Crystal & Symmetry & Case & Theory & Remark & Magnetization M [Bohr magnetons per atom] & lab value \\
\hline
Sr2V2Ir4Ge3 & Cmcm & - & GGA-PBE & - & 0.00 & - \\
Hf$_2$ZrVO$_8$ & No. 65 & - & WC & - & 0.08 & - \\
CoFe & Pm-3m & at 6 GPa & revPBE & - & 2.28 & CoFe (CsCl type (B2), Pm-3m) at ambient pressure: saturation moment per atom = 2.35 μB (atomically ordered) \\
CaMnFeP$_2$ & No. 119 & at the lattice parameters of CaMnFeAs$_2$ & GGA-PBE & - & 0.27 & - \\
Ti$_2$MnOs & No. 225 & under 4.5 GPa & SCAN & - & 0.12 & - \\
Mn$_2$CoNi & No. 47 & under 8 GPa & GGA-PBE & - & 0.00 & - \\
MnSnCl$_6$ & No. 146 & - & rev-vdW-DF2 & - & 0.62 & - \\
Co & No. 225 & - & WC & - & 1.54 & saturation moment per atom = 1.75 μB (fcc) \\
Fe$_3$CoMnNi & No. 99 & [001]–[110] shear strain: +1.2% & optB88-vdW & doubtful & 0.86 & - \\
MnTe & No. 225 & ε$_{biax}$ = +1.5% in the (111) plane, all other strains zero & HSE & not the ground state; doubtful: the k-mesh, or the interpolation on it, may be too coarse & 2.48 & - \\
rutile FeF2 & P42/mnm & +1% biaxial strain in the (001) plane & GGA-PBE & doubtful: it relaxed to a cell whose proportions differ from the given one's by over 8% & 0.00 & FeF2 (amorphous): saturation moment per atom = 1.3 μB (film, approximate; saturated at high field, below 21 K, magnetization) \\
Ce2NiZrO6 & Fm-3m & - & GGA-PBE & doubtful & 0.23 & - \\